{"compound": "Ca3Pd6Sn5", "space_group": "Pmmn", "method": "r²SCAN", "enthalpy of formation [eV per atom]": -0.72}
{"compound": "La3IrAg", "space_group": "Pnma", "method": "r²SCAN", "enthalpy of formation [eV per atom]": -0.52}